A freestanding 1.76-nm-thick (11-20)-oriented thin film of hexagonal Ru (ruthenium) (P63/mmc) (decomposed using atomic-sphere projections, conduction along [0001] at 300 K, film of 13 atomic planes) was studied in DFT-r2SCAN (remark: magnetic here, unlike the bulk, perhaps spuriously; functionals differ widely on its moments), where its layer-resolved ballistic conductance fraction (layer 1 from the top) equals 9.4 %, its layer-resolved ballistic conductance fraction (layer 2 from the top) equals 7.5 %, its layer-resolved ballistic conductance fraction (layer 3 from the top) equals 7.4 %, its layer-resolved ballistic conductance fraction (layer 4 from the top) equals 7.2 %, its layer-resolved ballistic conductance fraction (layer 5 from the top) equals 7.5 % and its layer-resolved ballistic conductance fraction (layer 6 from the top) equals 7.5 %.

Within DFT-r2SCAN, a freestanding 1.84-nm-thick (111)-oriented thin film of cubic CoSi2 (cobalt disilicide) (Fm-3m) (18 atomic planes, both surfaces ending in Si 0.77 Å above the adjacent Co plane as cut, ordered F overlayer adsorbed on the upper surface at 8.2 atoms nm⁻², current in the [10-1] direction at 300 K, from atomic-sphere projections) (remark: partly reconstructed from the ideal cut) is found to have a ballistic conductance projected onto layer 18 from the top (Si), normalised to the total of 3.4 %.

Within DFT-r2SCAN, a free-standing 1.75 nm thick (100) film of CoSi (P213) (32 atomic layers, both faces Co/Si-terminated and cut 1.32 Å above the next Co/Si layer, 300 K, current along the less conductive in-plane <100> axis, by projection on atomic spheres) (remark: magnetic here, unlike the bulk, perhaps spuriously; functionals differ widely on its moments) is found to have a ballistic conductance projected onto layer 19 from the top (Co), normalised to the total of 4.9 %, a ballistic conductance projected onto layer 20 from the top (Si), normalised to the total of 0.3 %, a ballistic conductance projected onto layer 21 from the top (Si), normalised to the total of 0.4 %, a ballistic conductance projected onto layer 22 from the top (Co), normalised to the total of 6.4 %, a ballistic conductance projected onto layer 23 from the top (Co), normalised to the total of 8.5 % and a ballistic conductance projected onto layer 24 from the top (Si), normalised to the total of 0.5 %.

A free-standing 2.95 nm thick (110) film of RuAl (Pm-3m) (14 atomic layers, with 7.9 N atoms/nm² adsorbed in an ordered layer on the top face, 300 K, current along [001], by projection on atomic spheres) was studied in DFT-r2SCAN (remark: magnetic here, unlike the bulk, perhaps spuriously; functionals differ widely on its moments), where its fraction of the ballistic conductance carried by the adsorbed N atoms equals 2.2 %, its layer-resolved ballistic conductance fraction (layer 1 from the top, mixed Al–Ru plane) equals 5.9 %, its layer-resolved ballistic conductance fraction (layer 2 from the top, mixed Al–Ru plane) equals 4.3 %, its layer-resolved ballistic conductance fraction (layer 3 from the top, mixed Al–Ru plane) equals 5.6 %, its layer-resolved ballistic conductance fraction (layer 4 from the top, mixed Al–Ru plane) equals 7.9 % and its layer-resolved ballistic conductance fraction (layer 5 from the top, mixed Al–Ru plane) equals 7.8 %.